Computed values

tetragonal LaAgAl6 (space group P4/mmm, No. 123) by r²SCAN-L -> formation energy -0.27 eV atom⁻¹
tetragonal TiTa2W3 (space group P4/mmm, No. 123) by EAM (force field) -> minimum optical phonon frequency ω_min at the Γ point (imaginary modes negative) 82.96 cm⁻¹
trigonal BaLaPd2P2 (space group P-3m1, No. 164), at 6 gigapascals by DFT-r2SCAN -> (V − V_0)/V_0 -5.956 %
rhombohedral ordered Mg0.4Hg0.2Zn0.4Se (space group R3m, No. 160) by PET-OMat-S (machine-learned potential) -> VRH shear modulus G 17.91 GPa, VRH-averaged elastic modulus E 47.74 GPa, elastic constant C11 72.42 GPa, elastic constant C12 36.69 GPa, elastic constant C13 31.17 GPa, elastic constant C33 85.09 GPa